First-principles data

Within DFT-HSE06, Li$_{2}$LaSi$_{2}$ (P4/mmm, no. 123) is found to have a density of states within about 0.2 eV of the Fermi level of 0.400 states/eV per atom.

Within DFT-r2SCAN, Ga3N2Sb (R3) is found to have a density of states within about 0.4 eV of the Fermi level of 0.065 states/eV per atom.

Within DFT-r2SCAN, SrCu2O4 (I41/a) (+2.4% shear strain between [110] and [001]) is found to have a mean distance to the nearest neighbour of 1.938 Å, a shortest distance from Sr to its first shell of neighbours of 2.535 Å and a longest distance from Sr to its first shell of neighbours of 2.615 Å.

Within DFT-HSE06, CsAcS$_{2}$ (P6$_{3}$/mmc, no. 194) is found to have a formation energy of -2.05 eV/atom.

Within DFT-r2SCAN, Sr$_{2}$Ta$_{2}$O$_{7}$ (strontium pyrotantalate) (Cmc2$_{1}$, no. 36) (+1.5% strain along the [010] axis, no transverse cell relaxation) is found to have an energy relative to the unstrained cell of 1.506 meV/atom and a uniaxial stress, positive in tension of 2.743 GPa.

Within PET-OMat-S (machine-learned potential), Sn$_{4}$Pb$_{2}$S$_{3}$Te$_{3}$ (P3m1, no. 156) is found to have a volume of 29.4 Å³/atom.

Ta$_{2}$MoS$_{4}$Te$_{2}$ (P3m1, no. 156) was studied in r2SCAN+D3(BJ), where its lattice constant a equals 3.374 Å, its lattice constant c equals 19.90 Å, its density equals 7.121 g/cm³ and its mean distance to the nearest neighbour equals 2.553 Å.

Within SCAN+rVV10, Cr$_{3}$Al$_{4}$ (I4/mmm, no. 139) (-2.4% isotropic strain within the (001) plane) is found to have a magnetic moment of 0.30 μB/atom.

Nb$_{4}$GaC$_{3}$ (P6$_{3}$/mmc, no. 194) was studied in DFT-r2SCAN, where its volume equals 12.9 Å³/atom.

Within DFT (LDA), C$_{14}$H$_{30}$Cl$_{2}$N$_{4}$O$_{8}$ (P1, no. 1) (under 2 GPa) is found to have a calculated smallest direct gap of 4.350 eV.

Within LAK, La$_{2}$MnPt$_{3}$As$_{4}$ (P$\bar{4}$m2, no. 115) (FM ordering) (remark: doubtful: it includes the strain energy of another functional's geometry) is found to have a formation energy of -0.97 eV/atom.

Within MACE-MPA-0 (machine-learned potential), Sr$_{4}$Li$_{3}$AgTe$_{4}$F$_{4}$ (I$\bar{4}$2m, no. 121) is found to have a volume of 22.7 Å³/atom.